transition-state theory on optB88-vdW//r²SCAN+rVV10 gives bis(cyclopentadienyl)ruthenium adsorbed on a full inhibitor layer of acetylacetone (enol) (bound by Hacac + NH2* → C5H7O2* + NH3; 3.4 per nm²) on a-Si₃N₄ with 4.3 NH₂/nm² and 4.3 NH/nm² (1.16 nm² cell, gas at 10 Pa) (remark: not checked against measurements; one patch of a glass that a learned potential made; the slab has a lower form; with estimated vibrations) a log10 of the equilibrium fractional coverage by the intact molecule at 250 °C, ignoring reactions of -5.7.
transition-state theory on r²SCAN+rVV10 predicts that bis(tert-butylimido)bis(dimethylamido)molybdenum adsorbed on a full inhibitor layer of butanal (bound by butanal → C4H7O* + ½ H2; 4.0 per nm²) on clean W(110) (1.48 nm² cell, gas at 10 Pa) (remark: not checked against measurements; with estimated vibrations) has a log10 of the equilibrium fractional coverage by the intact molecule at 250 °C, ignoring reactions of -9.7.
transition-state theory on r²SCAN+rVV10 gives MoO2Cl2 adsorbed on a full inhibitor layer of pyridine (bound by pyridine → pyridine*; 2.5 per nm²) on bare Ru(0001) (1.57 nm² cell, gas at 10 Pa) (remark: not checked against measurements; the inhibitors move aside, over an unknown barrier; with estimated vibrations) a log10 of the equilibrium fractional coverage by the intact molecule at 400 °C, ignoring reactions of 0.0.
transition-state theory on HSE06-D3(BJ)//r²SCAN+rVV10 predicts that Mo(CO)6 adsorbed on a full inhibitor layer of benzotriazole (bound by benzotriazole + OH* → C6H4N3* + H2O; 3.6 per nm²), less one molecule per cell, on amorphous Al₂O₃ with 7.2×10¹⁴ OH/cm² (1.11 nm² cell, gas at 10 Pa) (remark: not checked against measurements; one patch of a glass that a learned potential made; the slab has a lower form; with estimated vibrations) has a log10 of the equilibrium fractional coverage by the intact molecule at 250 °C, ignoring reactions of -6.4.
transition-state theory on ωB97M-V//r²SCAN+rVV10 predicts that tetrakis(tert-butoxo)hafnium adsorbed on a full inhibitor layer of (dimethylamino)trimethylsilane (bound by SiMe3(NMe2) + H* → SiC3H9* + C2H7N; 2.8 per nm²), less one molecule per cell, on amorphous SiO₂ with 4.1×10¹⁴ OH/cm² (1.45 nm² cell, gas at 10 Pa) (remark: not checked against measurements; one patch of a glass that a learned potential made; the slab has a lower form; with estimated vibrations) has a log10 of the equilibrium fractional coverage by the intact molecule at 250 °C, ignoring reactions of -6.9.